At the r2SCAN with HSE06 band edges level, a carbon-site vacancy in hexagonal silicon carbide (space group P63mc) (2a site (0, 0, 0.17), most favorable growth conditions for the defect) (remark: further charges may be stable) shows a defect formation energy at the valence band maximum (q = +2) of 0.77 eV, a defect formation energy at the valence band maximum (q = +1) of 2.31 eV, a defect formation energy at the valence band maximum (q = 0) of 4.11 eV and a defect formation energy at the valence band maximum (q = -1) of 6.93 eV.
At the r2SCAN with HSE06 band edges level, a germanium-site vacancy in orthorhombic GeMg2S4 (space group Pnma) (in the growth environment that most promotes this defect) (remark: further charges may be stable) shows a defect formation energy at the valence band maximum (q = -3) of 10.03 eV and a defect formation energy at the valence band maximum (q = -4) of 13.10 eV.
According to r2SCAN with HSE06 band edges, V vacancy in scheelite-type LuVO4 (space group I41/a) (in the growth that favours it most) (remark: further charges may be stable) has a defect formation energy at the valence band maximum (q = -4) of 17.68 eV and a defect formation energy at the valence band maximum (q = -5) of 20.53 eV.
According to r2SCAN+rVV10 with HSE06 band edges, cobalt substituting for antimony in orthorhombic antimony selenide (space group Pnma) (4c site (0.36, 0.25, 0.96), most favorable growth conditions for this defect) has a defect formation energy at the valence band maximum (q = -4) of 6.00 eV.
At the r2SCAN+rVV10 with HSE06 band edges level, antimony substituting for selenium in trigonal AgGaP2Se6 (space group P-31c) (in the growth environment that most promotes this defect) shows a defect formation energy at the valence band maximum (q = +1) of 1.21 eV, a defect formation energy at the valence band maximum (q = 0) of 1.60 eV and a defect formation energy at the valence band maximum (q = -1) of 2.66 eV.
According to r2SCAN with HSE06 band edges, carbon substituting for nitrogen in monoclinic lithium boron nitride (crystallographic site 4e at (0.07, 0.56, 0.78), synthesis conditions most favoring the defect) has a defect formation energy at the valence band maximum (q = 0) of 2.09 eV and a defect formation energy at the valence band maximum (q = -1) of 3.90 eV.
At the r2SCAN+rVV10 with HSE06 band edges level, nitrogen substituting for tellurium in orthorhombic CsHoTe3Zn (space group Cmcm) (8f site at (0, 0.38, 0.56), most favorable growth conditions for the defect) (remark: further charges may be stable) shows a defect formation energy at the valence band maximum (q = +1) of 2.18 eV and a defect formation energy at the valence band maximum (q = -1) of 2.44 eV.
At the r2SCAN with HSE06 band edges level, a selenium-site vacancy in rock-salt magnesium selenide (space group Fm-3m) (in the growth environment that most promotes this defect) (remark: further charges may be stable) shows a defect formation energy at the valence band maximum (q = +2) of -2.51 eV, a defect formation energy at the valence band maximum (q = +1) of -0.64 eV and a defect formation energy at the valence band maximum (q = 0) of 1.56 eV.
At the r2SCAN+rVV10 with HSE06 band edges level, niobium substituting for tungsten in hexagonal MoSe4W (space group P-6m2) (in the growth environment that most promotes this defect) shows a defect formation energy at the valence band maximum (q = 0) of 0.38 eV and a defect formation energy at the valence band maximum (q = -1) of 0.47 eV.
At the r2SCAN with HSE06 band edges level, O vacancy in Zn2SiO4-III (space group Pnma) (site 4c at 0.39 0.25 0.86, in the growth that favours it most) (remark: further charges may be stable) shows a defect formation energy at the valence band maximum (q = +2) of -2.43 eV, a defect formation energy at the valence band maximum (q = +1) of 0.19 eV and a defect formation energy at the valence band maximum (q = 0) of 1.93 eV.
According to r2SCAN with HSE06 band edges, a hydrogen interstitial defect in monoclinic GeIrSe (space group P21) (in the growth environment that most promotes this defect) (remark: further charges may be stable) has a defect formation energy at the valence band maximum (q = +1) of 0.39 eV and a defect formation energy at the valence band maximum (q = 0) of 1.58 eV.
At the r2SCAN+rVV10 with HSE06 band edges level, F on Se's site in MgCd4Se5 (space group I-4) (site 8g at 0.1 0.8 0.76, in the growth that favours it most) shows a defect formation energy at the valence band maximum (q = +1) of 0.57 eV and a defect formation energy at the valence band maximum (q = -1) of 4.05 eV.
According to r2SCAN with HSE06 band edges, an oxygen-site vacancy in valentinite (antimony trioxide) (4c site (0.25, 0.25, 0.02), most favorable growth conditions for this defect) (remark: further charges may be stable) has a defect formation energy at the valence band maximum (q = +2) of -2.84 eV and a defect formation energy at the valence band maximum (q = 0) of 1.22 eV.
According to r2SCAN+rVV10 with HSE06 band edges, Co on V's site in alpha-V2O5 (space group Pmmn) (in the growth that favours it most) (remark: further charges may be stable) has a defect formation energy at the valence band maximum (q = -2) of 8.62 eV.
According to r2SCAN with HSE06 band edges, Li on Hg's site in Hg2ZnS3 (space group Cmc21) (in the growth that favours it most) has a defect formation energy at the valence band maximum (q = +1) of 0.95 eV, a defect formation energy at the valence band maximum (q = 0) of 0.83 eV and a defect formation energy at the valence band maximum (q = -1) of 0.87 eV.
According to r2SCAN+rVV10 with HSE06 band edges, a silver-site vacancy in wurtzite-stannite Ag2HgSe4Sn (in the growth environment that most promotes this defect) (remark: further charges may be stable) has a defect formation energy at the valence band maximum (q = -1) of 0.61 eV.
According to r2SCAN with HSE06 band edges, Al on Si's site in CdSiAsP (space group I212121) (in the growth that favours it most) has a defect formation energy at the valence band maximum (q = +1) of 1.37 eV, a defect formation energy at the valence band maximum (q = 0) of 1.07 eV and a defect formation energy at the valence band maximum (q = -1) of 1.10 eV.
At the r2SCAN with HSE06 band edges level, Li on Ca's site in Ca3Ti2O7 (space group Cmc21) (site 8b at 0.19 0.24 0.08, in the growth that favours it most) shows a defect formation energy at the valence band maximum (q = +1) of 0.90 eV and a defect formation energy at the valence band maximum (q = -1) of 2.88 eV.
At the r2SCAN with HSE06 band edges level, dysprosium substituting for barium in triclinic Al10B12Ba8O41 (space group P-1) (Wyckoff 2i, x = 0.3, y = 0.93, z = 0.85, growth conditions giving the defect its lowest formation energy) shows a defect formation energy at the valence band maximum (q = +1) of -3.16 eV and a defect formation energy at the valence band maximum (q = -1) of 8.14 eV.
According to r2SCAN with HSE06 band edges, aluminum substituting for zinc in hexagonal calcium zinc oxysulfide (space group P63mc) (in the growth environment that most promotes this defect) (remark: further charges may be stable) has a defect formation energy at the valence band maximum (q = +1) of -0.34 eV and a defect formation energy at the valence band maximum (q = -1) of 7.45 eV.
At the r2SCAN with HSE06 band edges level, zinc substituting for lithium in beta-lithium phosphate (Wyckoff site 4b, x = 0.25, y = 0.33, z = 0.5, growth conditions minimizing the defect formation energy) (remark: further charges may be stable) shows a defect formation energy at the valence band maximum (q = +1) of -3.44 eV, a defect formation energy at the valence band maximum (q = 0) of 2.75 eV and a defect formation energy at the valence band maximum (q = -1) of 8.80 eV.
At the r2SCAN with HSE06 band edges level, phosphorus substituting for silicon in thortveitite (scandium disilicate) (in the growth environment that most promotes this defect) shows a defect formation energy at the valence band maximum (q = +1) of -3.54 eV, a defect formation energy at the valence band maximum (q = 0) of 1.89 eV and a defect formation energy at the valence band maximum (q = -1) of 7.38 eV.
At the r2SCAN with HSE06 band edges level, the nitrogen self-interstitial in sodalite-type Mg4N12P6S (in the growth environment that most promotes this defect) shows a defect formation energy at the valence band maximum (q = +1) of 2.68 eV, a defect formation energy at the valence band maximum (q = 0) of 4.45 eV, a defect formation energy at the valence band maximum (q = -1) of 7.87 eV, a defect formation energy at the valence band maximum (q = -2) of 13.86 eV and a defect formation energy at the valence band maximum (q = -3) of 18.41 eV.
At the r2SCAN with HSE06 band edges level, C on O's site in alpha-Sr3(PO4)2 (space group R-3m) (site 6c at 0 0 0.33, in the growth that favours it most) (remark: further charges may be stable) shows a defect formation energy at the valence band maximum (q = -2) of 12.84 eV.